Formula, Symmetry, Theory, Volume [A^3/atom]
sodium indium sulfide Na5InS4, #11, DFT-r2SCAN, 23.2